Computed values

Calculations on tetragonal AlNi2Si3 (space group #115) (elements: Al and Si) with r2SCAN yield an energy cost of the most favourable interchange of one aluminum atom and one silicon atom of -0.03 eV.